First-principles data

Ge dangling bond (backed by two Si and one Ge) with added H near the interface of SiO2 on relaxed Si0.5Ge0.5(001), 1.4 Å deep in Si₀.₅Ge₀.₅, measured from interface 1
functional: DFT-HSE06
remark: one site in one model; shallow levels aren't counted; a lower structure may be missing
stable charge across the gap of Si0.5Ge0.5: 0.00 e

Si dangling bond (backed by two Si and one Ge) with added H near the interface of HfO2/SiO2 on Si0.5Ge0.5(001) strained to Si, distance into Si₀.₅Ge₀.₅ from interface 1: 0.6 Å (upper (001) face of Si₀.₅Ge₀.₅, SiO₂ overlayer)
functional: DFT-r2SCAN
remark: one site in one model; shallow levels aren't counted; a lower structure may be missing
stable charge across the gap of Si0.5Ge0.5: 0.00 e